Computed values

r²SCAN predicts that NaBa2TcH6 [Fm-3m] has a V/N of 14 A^3/atom.